Simulation summary

At the RPBE level, InP (F-43m) (in shear on (110) along [1-10], other stresses relaxed) (remark: the same calculation in r2SCAN missed its lab check; another distortion may set in much earlier) shows an ideal shear strength (first peak of the true stress) of 5.32 GPa.
At the r2SCAN level, an ordered alloy with Sn on 1 of 32 Si sites in Si (Fd-3m) (neutral Si31Sn cell of symmetry I-43m, in shear on (111) along [11-2], other stresses relaxed) (remark: not checked against measurements; earlier instabilities weren't tested) shows an ideal shear strength (first peak of the true stress) of 8.70 GPa, an engineering shear strain at the peak stress of 31.5 % and a change in the ideal shear strength from the pure host's of -8.0 %.
At the PBEsol level, Rh (Fm-3m) (under a constant hydrostatic pressure of 8 GPa, in shear on (111) along [11-2], other stresses relaxed, stress and strain counted from the hydrostatic state) (remark: not checked against measurements) shows an ideal shear strength (first peak of the true stress) of 15.1 GPa and an engineering shear strain at the peak stress of 15.7 %.
At the r2SCAN level, Cu (Fm-3m) (in shear on (111) along [11-2], other stresses relaxed) (remark: this method missed its lab check) shows an ideal shear strength (first peak of the true stress) of 2.35 GPa and a ratio of the ideal strength to the shear modulus of 0.062.
According to RPBE, CaF2 (Fm-3m) (fluorite-type structure, in shear on (111) along [11-2], other stresses relaxed) (remark: the same calculation in r2SCAN missed its lab check; in r2SCAN an instability sets in before the peak) has an ideal shear strength (first peak of the true stress) of 4.66 GPa.
According to RPBE, ZrB2 (P6/mmm) (AlB2-type structure, in shear on (11-22) along [11-2-3], other stresses relaxed) (remark: the same calculation in r2SCAN missed its lab check; in r2SCAN an instability sets in before the peak) has an ideal shear strength (first peak of the true stress) of 43.4 GPa.
At the RPBE level, CeO2 (Fm-3m) (fluorite-type structure, in shear on (111) along [11-2], other stresses relaxed) (remark: the same calculation in r2SCAN missed its lab check; in r2SCAN an instability sets in before the peak) shows an ideal shear strength (first peak of the true stress) of 9.96 GPa.
According to HSE06 on r²SCAN geometries, an ordered alloy with In on 1 of 2 Ga sites in GaN (P63mc) (wurtzite structure, neutral GaInN2 cell of symmetry P3m1, In fills whole (0001) planes, in shear on (10-10) along [-12-10], other stresses relaxed) (remark: not checked against measurements; earlier instabilities weren't tested) has an ideal shear strength (estimated at r2SCAN's peak strain) of 13.0 GPa.
According to r2SCAN, Ga2O3 (C2/m) (β-gallia-type structure, axes b < c < a, β = 104°, in shear on (100) along [00-1], other stresses relaxed) (remark: this method missed its lab check) has an ideal shear strength (first peak of the true stress) of 15.5 GPa and a ratio of the ideal strength to the shear modulus of 0.183.
At the PBEsol level, NbN (Fm-3m) (in shear on (110) along [1-10], other stresses relaxed) (remark: the same calculation in r2SCAN missed its lab check; in r2SCAN the structure is unstable, or nearly so, even before it's strained; earlier instabilities weren't tested) shows an ideal shear strength (first peak of the true stress) of 27.5 GPa.
According to HSE06 on r²SCAN geometries, LiNbO3 (R3c) (LiNbO3-type structure, in shear on (0001) along [2-1-10], other stresses relaxed) (remark: the same calculation in r2SCAN missed its lab check) has an ideal shear strength (estimated at r2SCAN's peak strain) of 6.10 GPa.
At the RPBE level, Ti (P63/mmc) (in shear on (10-10) along [-12-10], other stresses relaxed) (remark: the same calculation in r2SCAN missed its lab check; in r2SCAN the structure is unstable, or nearly so, even before it's strained; sensitive to the electronic smearing; earlier instabilities weren't tested) shows an ideal shear strength (first peak of the true stress) of 3.17 GPa.
According to PBEsol, Mo (Im-3m) (in shear on (123) along [11-1], other stresses relaxed) (remark: the same calculation in r2SCAN missed its lab check) has an ideal shear strength (first peak of the true stress) of 18.4 GPa.
According to PBEsol, AuAl2 (Fm-3m) (fluorite-type structure, in shear on (001) along [100], other stresses relaxed) (remark: the same calculation in r2SCAN missed its lab check; the structure may change to another form before the highest stress) has an ideal shear strength (first peak of the true stress) of 4.19 GPa.
At the PBEsol level, Ni (Fm-3m) (in shear on (111) along [11-2], other stresses relaxed) (remark: this method missed its lab check) shows an ideal shear strength (first peak of the true stress) of 6.12 GPa and a ratio of the ideal strength to the shear modulus of 0.073.
According to r2SCAN, MoSi2 (I4/mmm) (C11b structure, under a constant hydrostatic pressure of 8 GPa, in shear on (110) along [1-11], other stresses relaxed, stress and strain counted from the hydrostatic state) (remark: not checked against measurements) has an ideal shear strength (first peak of the true stress) of 34.3 GPa and an engineering shear strain at the peak stress of 24.5 %.
At the r²SCAN+rVV10 level, C (P63/mmc) (graphitic structure, in shear on (0001) along [1-100], other stresses relaxed) (remark: this method missed its lab check; so low a stress is rough, and there may be a later peak; the crystal gives way abruptly) shows an ideal shear strength (first peak of the true stress) of 0.26 GPa.
At the HSE06 on r²SCAN geometries level, SiO2 (P3121) (α-quartz structure, in shear on (0001) along [-12-10], other stresses relaxed) (remark: the same calculation in r2SCAN missed its lab check; the functionals may not fail in the same way; the indices depend on the axes' setting, which may be turned 180° about c from the usual one; in r2SCAN an instability sets in before the peak) shows an ideal shear strength (estimated at r2SCAN's peak strain) of 7.11 GPa.
At the r2SCAN level, Ir (Fm-3m) (in shear on (001) along [110], other stresses relaxed) (remark: this method missed its lab check; in r2SCAN an instability sets in before the peak) shows an ideal shear strength (first peak of the true stress) of 33.0 GPa and a ratio of the ideal strength to the shear modulus of 0.119.
According to PBEsol, WSi2 (I4/mmm) (C11b structure, under a constant hydrostatic pressure of 4 GPa, in shear on (110) along [1-11], other stresses relaxed, stress and strain counted from the hydrostatic state) (remark: not checked against measurements) has an ideal shear strength (first peak of the true stress) of 30.1 GPa and an engineering shear strain at the peak stress of 24.5 %.
At the HSE06 on r²SCAN geometries level, SiC (P63mc) (4H polytype, in shear on (10-10) along [0001], other stresses relaxed) (remark: the same calculation in r2SCAN missed its lab check) shows an ideal shear strength (estimated at r2SCAN's peak strain) of 38.9 GPa.
At the r2SCAN level, an ordered alloy with C on 1 of 8 Al sites in AlN (P63mc) (wurtzite structure, neutral Al7CN8 cell of symmetry P3m1, in shear on (10-10) along [-12-10], other stresses relaxed) (remark: not checked against measurements; run without spin, though a magnetic state lies lower at the highest stress; earlier instabilities weren't tested) shows an ideal shear strength (first peak of the true stress) of 18.9 GPa, an engineering shear strain at the peak stress of 21 % and a change in the ideal shear strength from the pure host's of -5.2 %.
According to PBEsol, MgO (Fm-3m) (in shear on (111) along [-1-12], other stresses relaxed) (remark: the same calculation in r2SCAN missed its lab check; in r2SCAN an instability sets in before the peak) has an ideal shear strength (first peak of the true stress) of 16.0 GPa.
According to HSE06 on r²SCAN geometries, La2O3 (P-3m1) (A-type structure, in shear on (11-20) along [0001], other stresses relaxed) (remark: the same calculation in r2SCAN missed its lab check; the indices depend on the axes' setting, which may be turned 180° about c from the usual one) has an ideal shear strength (estimated at r2SCAN's peak strain) of 6.50 GPa.
According to PBEsol, Ge (Fd-3m) (in shear on (110) along [1-10], other stresses relaxed) (remark: the same calculation in r2SCAN missed its lab check) has an ideal shear strength (first peak of the true stress) of 5.43 GPa.
According to r2SCAN, Al (Fm-3m) (in shear on (001) along [100], other stresses relaxed) (remark: this method missed its lab check; in r2SCAN an instability sets in before the peak) has an ideal shear strength (first peak of the true stress) of 5.92 GPa and a ratio of the ideal strength to the shear modulus of 0.122.
At the r2SCAN level, LiTaO3 (R3c) (LiNbO3-type structure, in shear on (0001) along [-1100], other stresses relaxed) (remark: this method missed its lab check; the functionals may not fail in the same way; in r2SCAN an instability sets in before the peak) shows an ideal shear strength (first peak of the true stress) of 13.9 GPa and a ratio of the ideal strength to the shear modulus of 0.140.
According to r2SCAN, ZrN (Fm-3m) (in shear on (111) along [11-2], other stresses relaxed) (remark: this method missed its lab check; in r2SCAN an instability sets in before the peak) has an ideal shear strength (first peak of the true stress) of 40.9 GPa and a ratio of the ideal strength to the shear modulus of 0.238.
At the PBEsol level, Ta (Im-3m) (in shear on (123) along [11-1], other stresses relaxed) (remark: the same calculation in r2SCAN missed its lab check; the functionals may not fail in the same way) shows an ideal shear strength (first peak of the true stress) of 10.1 GPa.
At the PBEsol level, Ru (P63/mmc) (under a constant hydrostatic pressure of 4 GPa, in shear on (0001) along [1-100], other stresses relaxed, stress and strain counted from the hydrostatic state) (remark: not checked against measurements) shows an ideal shear strength (first peak of the true stress) of 19.2 GPa and an engineering shear strain at the peak stress of 12.2 %.
According to r2SCAN, Al2O3 (R-3c) (corundum-type structure, in shear on (11-20) along [1-100], other stresses relaxed) (remark: this method missed its lab check; in r2SCAN an instability sets in before the peak) has an ideal shear strength (first peak of the true stress) of 20.5 GPa and a ratio of the ideal strength to the shear modulus of 0.122.
At the PBEsol level, CoSi2 (Fm-3m) (fluorite-type structure, under a constant hydrostatic pressure of 8 GPa, in shear on (001) along [110], other stresses relaxed, stress and strain counted from the hydrostatic state) (remark: not checked against measurements; in r2SCAN an instability sets in before the peak) shows an ideal shear strength (first peak of the true stress) of 27.4 GPa and an engineering shear strain at the peak stress of 35 %.